RbSrTlCl6 (P312), on the lattice of CsSrTlCl6 by DFT-PBEsol => lowest zone-center optical phonon frequency (negative if imaginary) 26.64 cm^-1, mean clamped-ion dielectric constant 2.637, orientationally averaged refractive index in the long-wavelength limit 1.624, Δn (n$_e$ − n$_o$) -0.106
Li3 Tl1 (No. 225), external pressure of 3 GPa by DFT-HSE06 => lowest zone-center optical phonon frequency (negative if imaginary) 213.8 cm^-1
Be2 Mg1 S2 Se1 (No. 9), [001] axis strained uniaxially by +2.4% by DFT-r2SCAN => lowest zone-center optical phonon frequency (negative if imaginary) 96.11 cm^-1
Cu2 La1 Mg1 Zn2 (No. 164) by DFT-r2SCAN => lowest zone-center optical phonon frequency (negative if imaginary) 61.84 cm^-1
Mg2 S1 Se2 Zn1 (No. 44) by DFT-PBEsol => lowest zone-center optical phonon frequency (negative if imaginary) 65.24 cm^-1, mean clamped-ion dielectric constant 5.242, orientationally averaged refractive index in the long-wavelength limit 2.289
Cd4Zn2SeS3Te2 (C2), -4.5% biaxial strain in the (001) plane, other dimensions held by DFT-r2SCAN => lowest zone-center optical phonon frequency (negative if imaginary) 17.82 cm^-1
Fe5 O3 Zr1 (No. 157), lattice parameters set to ZrTi$_5$O$_3$ values by DFT-PBEsol => lowest zone-center optical phonon frequency (negative if imaginary) 78.96 cm^-1
Nb3 W5 (No. 229) by PET-MAD-S 1.6 (machine-learned potential) => lowest zone-center optical phonon frequency (negative if imaginary) 116.2 cm^-1